cubic germanium (space group Fd-3m, cubic), (111) biaxial tension, equal in-plane strains, zero out-of-plane normal stress by RPBE => mean in-plane Cauchy stress at a biaxial strain of 12% 8.83 GPa, mean in-plane Cauchy stress at a biaxial strain of 14% 9.30 GPa, mean in-plane Cauchy stress at a biaxial strain of 16% 9.57 GPa, mean in-plane Cauchy stress at a biaxial strain of 18% 9.69 GPa, mean in-plane Cauchy stress at a biaxial strain of 20% 9.68 GPa, mean in-plane Cauchy stress at a biaxial strain of 22% 9.54 GPa
CoSi2 (space group Fm-3m), fluorite-type structure, in biaxial tension in (110), equal strains in the plane, free along its normal by r2SCAN (remark: past the first instability in r2SCAN) => mean in-plane Cauchy stress at a biaxial strain of 6% 12.1 GPa, mean in-plane Cauchy stress at a biaxial strain of 8% 13.6 GPa, mean in-plane Cauchy stress at a biaxial strain of 10% 17.3 GPa, mean in-plane Cauchy stress at a biaxial strain of 12% 20.8 GPa, mean in-plane Cauchy stress at a biaxial strain of 13.5% 22.8 GPa, mean in-plane Cauchy stress at a biaxial strain of 13.8% 22.9 GPa
cubic indium(III) phosphide (space group F-43m, cubic), (111) biaxial tension, equal in-plane strains, zero out-of-plane normal stress by RPBE => mean in-plane Cauchy stress at a biaxial strain of 12% 8.42 GPa, mean in-plane Cauchy stress at a biaxial strain of 14% 8.87 GPa, mean in-plane Cauchy stress at a biaxial strain of 16% 9.14 GPa, mean in-plane Cauchy stress at a biaxial strain of 18% 9.27 GPa, mean in-plane Cauchy stress at a biaxial strain of 20% 9.26 GPa, mean in-plane Cauchy stress at a biaxial strain of 22% 9.16 GPa
cubic nickel monoaluminide (space group Pm-3m, cubic), (111) biaxial tension, equal in-plane strains, zero out-of-plane normal stress by PBEsol (remark: past the first instability in r2SCAN) => mean in-plane Cauchy stress at a biaxial strain of 22% 29.2 GPa, mean in-plane Cauchy stress at a biaxial strain of 24% 28.5 GPa
cubic copper (space group Fm-3m, cubic), (110) biaxial tension, equal in-plane strains, zero out-of-plane normal stress by r2SCAN => mean in-plane Cauchy stress at a biaxial strain of 0.8% 2.23 GPa, mean in-plane Cauchy stress at a biaxial strain of 2% 5.37 GPa, mean in-plane Cauchy stress at a biaxial strain of 4% 10.0 GPa, mean in-plane Cauchy stress at a biaxial strain of 6% 14.0 GPa
Mo (space group Im-3m), in biaxial tension in (100), equal strains in the plane, free along its normal by RPBE => mean in-plane Cauchy stress at a biaxial strain of 0.8% 3.84 GPa, mean in-plane Cauchy stress at a biaxial strain of 2% 9.22 GPa, mean in-plane Cauchy stress at a biaxial strain of 4% 16.9 GPa, mean in-plane Cauchy stress at a biaxial strain of 6% 23.0 GPa, mean in-plane Cauchy stress at a biaxial strain of 8% 26.5 GPa, mean in-plane Cauchy stress at a biaxial strain of 8.5% 26.6 GPa
monoclinic hafnium dioxide (space group P2_1/c, monoclinic), baddeleyite form with β = 100° and a < b < c, stretched by the same strain in all directions in the (100) plane, thickness unconstrained by PBEsol => mean in-plane Cauchy stress at a biaxial strain of 5.5% 14.6 GPa, mean in-plane Cauchy stress at a biaxial strain of 6% -4.98 GPa
cubic silicon (space group Fd-3m, cubic), (111) biaxial tension, equal in-plane strains, zero out-of-plane normal stress by r2SCAN => mean in-plane Cauchy stress at a biaxial strain of 12% 16.9 GPa, mean in-plane Cauchy stress at a biaxial strain of 14% 17.8 GPa, mean in-plane Cauchy stress at a biaxial strain of 16% 18.4 GPa, mean in-plane Cauchy stress at a biaxial strain of 18% 18.7 GPa, mean in-plane Cauchy stress at a biaxial strain of 20% 18.7 GPa, mean in-plane Cauchy stress at a biaxial strain of 22% 18.5 GPa
rhombohedral aluminium oxide (space group R-3c, rhombohedral), corundum structure, equibiaxial tensile strain in the (10-10) plane, out-of-plane stress relaxed by RPBE (remark: past the first instability in r2SCAN) => mean in-plane Cauchy stress at a biaxial strain of 8.5% 26.3 GPa, mean in-plane Cauchy stress at a biaxial strain of 9% 26.4 GPa
cubic titanium mononitride (space group Fm-3m, cubic), (110) biaxial tension, equal in-plane strains, zero out-of-plane normal stress by r2SCAN (remark: run without spin, though a magnetic state lies lower at the highest stress; past the first instability in r2SCAN) => mean in-plane Cauchy stress at a biaxial strain of 22% 61.0 GPa, mean in-plane Cauchy stress at a biaxial strain of 24% 61.2 GPa, mean in-plane Cauchy stress at a biaxial strain of 26% 60.7 GPa, mean in-plane Cauchy stress at a biaxial strain of 28% 59.6 GPa
trigonal silicon dioxide (space group P3_121, trigonal), α-quartz phase, (11-20) biaxial tension with equal in-plane strains, zero out-of-plane normal stress by PBEsol (remark: past the peak, where the crystal may have given way; past the first instability in r2SCAN) => mean in-plane Cauchy stress at a biaxial strain of 26.5% 37.1 GPa
cubic gallium(III) arsenide (space group F-43m, cubic), (100) biaxial tension, equal in-plane strains, zero out-of-plane normal stress by r2SCAN => mean in-plane Cauchy stress at a biaxial strain of 12% 9.62 GPa, mean in-plane Cauchy stress at a biaxial strain of 14% 10.4 GPa, mean in-plane Cauchy stress at a biaxial strain of 16% 11.0 GPa, mean in-plane Cauchy stress at a biaxial strain of 18% 11.5 GPa, mean in-plane Cauchy stress at a biaxial strain of 20% 11.8 GPa, mean in-plane Cauchy stress at a biaxial strain of 21.1% 11.8 GPa